Computed values

With r²SCAN, we obtain for As on N's site in Al7BN8 (Cm) (an ordered alloy, on the 2a site with 1 B + 3 Al neighbours at a mean 1.83 Å) (remark: this charge state isn't settled) a μ_As in the PAW sphere at defect charge state q = +1 of 0.31 Bohr magnetons.